Simulation summary

| Compound | System | Theory | Remark | N 1s BE (vs. 4H-SiC VBM, calibrated to one measured line) [eV] |
|---|---|---|---|---|
| SiO2 (nitrided) on SiC (4H polytype, polar planes) | N atom (bonded to 3 Si at 1.72 to 1.73 Å; 4.5 Å from the defect's centre; 1.0 Å into the amorphous SiO2 from the interface at the Si face (0001) of 4H-SiC) at an O vacancy (charge 0; 3.9 Å into the amorphous SiO2 from the interface at the Si face (0001) of 4H-SiC) in a stack | r2SCAN ΔSCF on HSE06 geometries | atoms' shifts narrowly missed their lab check; one small model of the interface | 396.38 |